Simulation summary

DFT-r2SCAN gives the monoclinic CS5Y5(100) surface in C2/m (17.2 Å film) an E_surf of 1.38 J/m².
DFT-PBEsol predicts that the (001) surface of TiCoGa2 in Cmcm (12.3 Å film) has an E_surf of 1.97 J/m².